Computed values

Crystal  Method  Remark  Result
Mo(OH)F4* + H* -> MoF4* + H2O* on Mo (110)  rev-vdW-DF2  a lower path, on which other bonds change too, may exist  Mo-O bond length in the transition state (breaking bond) 2.31 Å; length of the forming O-H bond in the transition state 1.25 Å; ν_imag of the transition state (magnitude, slab frozen) 1306 cm-1; total net Bader charge of the adsorbed species in the TS geometry -1.41 e; zero-point vibrational energy correction to the forward reaction barrier -0.07 eV
elementary step MoO(OH)Br2* + * → MoOBr2* + OH* on tetragonal MoSi2(112) with Si termination  rev-vdW-DF2  the surface itself rearranges  Mo-O bond length in the transition state (breaking bond) 2.92 Å; ν_imag of the transition state (magnitude, slab frozen) 107 cm-1; total net Bader charge of the adsorbed species in the TS geometry -2.44 e; zero-point vibrational energy correction to the forward reaction barrier -0.02 eV
dissociation of adsorbed MoOI4 into MoI4* and O* on Si-terminated Mo3Si(110)  rev-vdW-DF2  -  Mo-O bond length in the transition state (breaking bond) 2.60 Å; ν_imag of the transition state (magnitude, slab frozen) 22 cm-1; total net Bader charge of the adsorbed species in the TS geometry -1.82 e; zero-point vibrational energy correction to the forward reaction barrier -0.02 eV
Mo(H2O)N* dissociation to MoN* + H2O* on β-Mo2N(001) (Mo/N termination)  rev-vdW-DF2  -  Mo-O bond length in the transition state (breaking bond) 2.91 Å; ν_imag of the transition state (magnitude, slab frozen) 135 cm-1; total net Bader charge of the adsorbed species in the TS geometry -0.57 e; zero-point vibrational energy correction to the forward reaction barrier -0.04 eV
the reaction MoO2Cl2* → MoOCl2* + O* on Si-terminated Mo5Si3(110)  rev-vdW-DF2  the saddle has no imaginary mode on a rigid slab; the barrier may be too low, as DFT didn't follow the whole path; it probably has a faster way to split  Mo-O bond length in the transition state (breaking bond) 2.71 Å; total net Bader charge of the adsorbed species in the TS geometry -2.54 e; zero-point vibrational energy correction to the forward reaction barrier -0.02 eV